{"formula": "KMgIrCl6", "sg": "P-31c, trigonal", "xc": "HSE06", "computed bandgap [eV]": 3.9}
{"formula": "UNpGa", "sg": "P-1, triclinic", "xc": "r²SCAN", "cell volume per atom [Å³/atom]": 20}